Calculated properties

Formula  Space group  Theory  Result
Ca2Ti3O8  C2/m  the study of doping limits (r2SCAN, against HSE06's band edges)  n-type pinning energy below the CBM -0.32 eV; EF − EV at the p-type doping limit 1.75 eV; doping limit (lesser of n-type and p-type) -0.32 eV
K3GaS3  P21/c  the study of doping limits (r2SCAN, against HSE06's band edges)  n-type pinning energy below the CBM 0.38 eV; EF − EV at the p-type doping limit 0.34 eV
La2Te2S  Cmc21  the study of doping limits (r2SCAN+rVV10, against HSE06's band edges)  n-type pinning energy below the CBM -0.55 eV; EF − EV at the p-type doping limit 0.36 eV; larger of the n-type and p-type doping limits 0.36 eV
IrPSe  P213  the study of doping limits (r2SCAN, against HSE06's band edges)  n-type pinning energy below the CBM 0.14 eV; EF − EV at the p-type doping limit 0.31 eV; doping limit (lesser of n-type and p-type) 0.14 eV